Simulation summary

r2SCAN run on hexagonal C₃N₃RhSr₃ (space group P6₃/m), (101̄0) surface finished: surface energy σ = 0.57 J/m²
r2SCAN+rVV10 run on hexagonal caesium tetrafluoroaluminate (space group P6̄2m), (202̄1) surface finished: surface energy σ = 0.53 J/m²
r2SCAN+rVV10 run on orthorhombic fluorotribromomethane (space group Pnma), (101) surface finished: surface energy σ = 0.11 J/m²
r2SCAN+rVV10 run on orthorhombic Bi₂CoY₆ (space group Imm2), (001) surface finished: surface energy σ = 1.06 J/m²
r2SCAN+rVV10 run on ThTa2O7 (space group C2/m), (11-1) surface finished: surface energy σ = 1.23 J/m²
r2SCAN run on monoclinic Ca₅N₆Si₂ (space group C2/m), (111̄) surface finished: surface energy σ = 1.23 J/m²
r2SCAN run on tetragonal Al₄Nb₂Y (space group I4/mmm), (103) surface finished: surface energy σ = 1.95 J/m²
r2SCAN+rVV10 run on tetragonal O₈SnZr₃ (space group I4̄2m), (105) surface finished: surface energy σ = 1.73 J/m²
r2SCAN run on Pt3Si2 (space group Cmcm), (130) surface finished: surface energy σ = 1.14 J/m²
r2SCAN run on orthorhombic MgMnS₄Ti (space group Imma), (110) surface finished: surface energy σ = 0.50 J/m²
r2SCAN+rVV10 run on CaCu5-type Cu₅Sr, (101̄0) surface finished: surface energy σ = 1.28 J/m²
r2SCAN run on Ti5Al2CN2 (space group R3m), (0001) surface finished: surface energy σ = 2.26 J/m²